Calculated properties

Compound, System, Method, Remark, Highest filled level relative to the wurtzite phase's (aligned at the anions) [eV], Lowest empty level relative to the wurtzite phase's (aligned at the anions) [eV]
rock salt ZnO with Li on 8.33% of the cation sites and Al on 8.33% of the cation sites, "stress-free, one quasi-random Zn40Li4Al4O48 cell", HSE06 on r²SCAN+rVV10 geometries, not checked against measurements, -0.17, 0.40
"(Mg, V)-codoped AlN in the rocksalt structure (25% and 12.5% of cation sites, respectively)", "0 GPa, Al30Mg12V6N48 quasirandom supercell, single configuration", HSE06 on r²SCAN+rVV10 geometries, not checked against measurements, -0.18, 0.08
Cd-doped rocksalt ZnS with 50% of the cation sites substituted, "0 GPa, Zn24Cd24S48 quasirandom supercell, single configuration", HSE06 on r²SCAN+rVV10 geometries, not checked against measurements, 0.14, -0.51
rock salt AlN with As on 4.17% of the anion sites, "relaxed lattice, Al48N46As2 simulation cell", HSE06 on r²SCAN+rVV10 geometries, not checked against measurements, 1.41, 0.27
zinc blende AlN co-doped with 4.17% Be and 4.17% Ge on the cation sites, "0 GPa, Al44Be2Ge2N48 quasirandom supercell, single configuration", HSE06 on r²SCAN+rVV10 geometries, not checked against measurements, 0.19, -1.12
zinc blende AlN co-doped with 12.5% Li and 12.5% V on the cation sites, "0 GPa, Al36Li6V6N48 quasirandom supercell, single configuration", HSE06 on r²SCAN+rVV10 geometries, not checked against measurements, -0.01, 0.16
zinc blende GaN co-doped with 8.33% Li and 16.7% Hf on the cation sites, "0 GPa, Ga36Hf8Li4N48 quasirandom supercell, single configuration", HSE06 on r²SCAN+rVV10 geometries, not checked against measurements, 0.37, -0.28
zinc blende AlN co-doped with 8.33% In and 8.33% La on the cation sites, "0 GPa, Al40In4La4N48 quasirandom supercell, single configuration", HSE06 on r²SCAN+rVV10 geometries, not checked against measurements, -0.25, -0.24
cubic zinc-blende ZnO with Ga substituted on 12.5% of the cation sites and 6.25% of the cation sites left vacant for charge compensation, "0 GPa, Zn39Ga6O48 quasirandom supercell, single configuration", HSE06 on r²SCAN+rVV10 geometries, not checked against measurements, 0.06, -0.12
"Ga-substituted ZnO in the rocksalt structure (cation-site occupancy: 4.17% Ga, 2.08% compensating vacancies)", "0 GPa, Zn45Ga2O48 quasirandom supercell, single configuration", HSE06 on r²SCAN+rVV10 geometries, not checked against measurements, -0.13, 0.25